Simulation summary

r2SCAN+U gives the neutral O vacancy (VO) in Fe2 O7 P2 [P-1] (1a site (0, 0, 0), O-rich conditions) a variation of the total magnetic moment of 0.0 Bohr magnetons.